Computed values

| Formula | System | Functional | Remark | Transition level above valence band of amorphous In2O3 (+2/+1) [eV] |
|---|---|---|---|---|
| O vacancy with Mg in place of Hf beside it near the interface of amorphous HfO2 on amorphous In2O3 | in the amorphous In2O3, 0.6 Å away from interface 1 | r²SCAN | one site in one model; a metastable level in HSE06; the glass itself may hold the carrier; involves a charge at which the stack's own anions bond to each other; the same calculation in HSE06 missed its lab check | 0.73 |